VASP (mBJ) gives 20 µm of 2H-C, doped to 4e15 cm⁻³ a breakdown voltage (BV) of 3790 V, an electric field at α_n = 10⁴ cm⁻¹ of 6.21 MV/cm and a hole impact ionization threshold energy of 7.21 eV. VASP (PBE) predicts that an Al₃InP₄ region 1.1 µm thick with a doping level of 1 × 10¹⁵ cm⁻³ has a breakdown voltage (BV) of 66.7 V, an impact ionisation threshold for electrons of 2.89 eV and an electron v_d at breakdown of 0.686 10⁷ cm/s. PBE bands corrected to HSE06 with PBE electron-phonon scattering, in energy-diffusion and device equations gives a 4H-Al₃GaN₄ drift region 20 µm thick with a doping level of 4 × 10¹⁵ cm⁻³ a breakdown voltage (BV) of 7210 V. VASP (PBE) predicts that an Al₄AsSb₃ region 1.4 µm thick with a doping level of 1 × 10¹⁵ cm⁻³ has a breakdown voltage (BV) of 41.7 V, a base-10 logarithm of the tunnel current density at breakdown of -14.7 A/cm², an electron v_d at breakdown of 0.571 10⁷ cm/s and an E(α_p = 10⁴ cm⁻¹) of 0.365 MV/cm. VASP (PBE) predicts that a 20 µm thick 2H-BN layer with a doping concentration of 3.7 × 10¹⁵ cm⁻³ has a breakdown voltage (BV) of 7570 V, an E_crit of 4.79 MV/cm and a hole impact ionization threshold energy of 7.24 eV. VASP (mBJ) gives a 2H-AlGaN₂ layer (20 µm, 2.8e16 cm⁻³ doping) a breakdown voltage (BV) of 3070 V, an E_crit of 5.97 MV/cm, a base-10 logarithm of the tunnel current density at breakdown of -5.62 A/cm² and an electron v_d at breakdown of 0.659 10⁷ cm/s. diode avalanche simulation with ionisation coefficients from HSE06-matched PBE bands and PBE phonons predicts that an InP region 0.5 µm thick with a doping level of 1 × 10¹⁵ cm⁻³ has a breakdown voltage (BV) of 26.1 V. VASP (PBE) predicts that 20 um 3C-BN with 6E15/cm3 doping has a breakdown voltage (BV) of 4960 V, an electron v_d at breakdown of 1.60 10⁷ cm/s and a hole impact ionization threshold energy of 6.45 eV. VASP (mBJ) gives 1.06 um GaAs (dopant conc. 3E+16 cm-3) a breakdown voltage (BV) of 30.0 V, a base-10 logarithm of the tunnel current density at breakdown of -17.8 A/cm², an electron v_d at breakdown of 0.509 10⁷ cm/s and an E(α_p = 10⁴ cm⁻¹) of 0.341 MV/cm. VASP (mBJ) gives 20 um 3C-AlGa₃N₄ with 4E15/cm3 doping a breakdown voltage (BV) of 4060 V, an E_crit of 2.82 MV/cm, a base-10 logarithm of the tunnel current density at breakdown of -16.2 A/cm² and an electric field at α_n = 10⁴ cm⁻¹ of 3.87 MV/cm. VASP (PBE) predicts that 20 µm of 3C-GaInN2, doped to 2e15 cm⁻³ has a breakdown voltage (BV) of 50.7 V, a base-10 logarithm of the tunnel current density at breakdown of 2.14 A/cm², an electron v_d at breakdown of 3.79 10⁷ cm/s and a hole impact ionization threshold energy of 1.20 eV. VASP (PBE) predicts that an In₄AsP₃ region 0.5 µm thick with a doping level of 1 × 10¹⁵ cm⁻³ has a breakdown voltage (BV) of 15.9 V, a base-10 logarithm of the tunnel current density at breakdown of 4.92 A/cm², an impact ionisation threshold for electrons of 2.70 eV and an electron v_d at breakdown of 0.576 10⁷ cm/s. VASP (PBE) gives 30 um 3C-GaN with 2E15/cm3 doping a breakdown voltage (BV) of 1920 V, a base-10 logarithm of the tunnel current density at breakdown of -6.47 A/cm², an electron v_d at breakdown of 1.31 10⁷ cm/s and a hole impact ionization threshold energy of 2.93 eV. diode avalanche simulation with ionisation coefficients from HSE06-matched PBE bands and PBE phonons predicts that a GeSi region 1.5 µm thick with a doping level of 1 × 10¹⁵ cm⁻³ has a breakdown voltage (BV) of 40.3 V. VASP (PBE) predicts that 0.6 µm of Al3GaAs4, doped to 1e15 cm⁻³ has a breakdown voltage (BV) of 24.2 V, a base-10 logarithm of the tunnel current density at breakdown of -16.7 A/cm², an electron v_d at breakdown of 0.626 10⁷ cm/s and an E(α_p = 10⁴ cm⁻¹) of 0.408 MV/cm. VASP (mBJ) gives an AlIn₃P₄ region 1.15 µm thick with a doping level of 1 × 10¹⁵ cm⁻³ a breakdown voltage (BV) of 74.0 V and an impact ionisation threshold for electrons of 3.37 eV. diode avalanche simulation with ionisation coefficients from HSE06-matched PBE bands and PBE phonons gives an Al₃InAsP₃ region 1.5 µm thick with a doping level of 1 × 10¹⁵ cm⁻³ a breakdown voltage (BV) of 91.2 V. VASP (PBE) gives a 10 µm thick 2H-BP layer with a doping concentration of 2 × 10¹⁵ cm⁻³ a breakdown voltage (BV) of 621 V, an E_crit of 0.822 MV/cm, an electric field at α_n = 10⁴ cm⁻¹ of 1.13 MV/cm and an electron v_d at breakdown of 1.05 10⁷ cm/s. VASP (mBJ) predicts that a Ga₂AsP region 0.6 µm thick with a doping level of 1 × 10¹⁵ cm⁻³ has a breakdown voltage (BV) of 30.1 V and an impact ionisation threshold for electrons of 3.16 eV. VASP (mBJ) predicts that 10 um 3C-SiC with 5E15/cm3 doping has a breakdown voltage (BV) of 929 V, an electron v_d at breakdown of 1.32 10⁷ cm/s and a hole impact ionization threshold energy of 3.68 eV. diode avalanche simulation with ionisation coefficients from HSE06-matched PBE bands and PBE phonons gives an Al₂Ga₂As₃P region 1.15 µm thick with a doping level of 1 × 10¹⁵ cm⁻³ a breakdown voltage (BV) of 51.5 V. VASP (mBJ) gives 0.6 µm of AlAs, doped to 2e15 cm⁻³ a breakdown voltage (BV) of 32.5 V, an electron v_d at breakdown of 0.637 10⁷ cm/s and an E(α_p = 10⁴ cm⁻¹) of 0.589 MV/cm. VASP (mBJ) gives an AlP region 1 µm thick with a doping level of 1 × 10¹⁵ cm⁻³ a breakdown voltage (BV) of 67.8 V and an impact ionisation threshold for electrons of 3.83 eV. VASP (PBE) gives 0.65 µm of Al3GaSb4, doped to 2e16 cm⁻³ a breakdown voltage (BV) of 15.5 V, a base-10 logarithm of the tunnel current density at breakdown of -5.88 A/cm², an impact ionisation threshold for electrons of 2.31 eV and an electron v_d at breakdown of 0.549 10⁷ cm/s.